Computed values

[r2SCAN+U] orthorhombic VSi₂O₆ (Pbca): μ_V = 0.78 Bohr magnetons
[r2SCAN+U] monoclinic Li₃MnRuO₆ (C2): μ_Mn = 2.60 Bohr magnetons, μ_Ru = -1.56 Bohr magnetons
[r2SCAN+U+rVV10] trigonal RbNiInBr₆ (P312): μ_Ni = 1.65 Bohr magnetons, μ_Br = 0.04 Bohr magnetons
[r2SCAN+rVV10] orthorhombic Tl₃PuBr₈ (C222): μ_Pu = 4.13 Bohr magnetons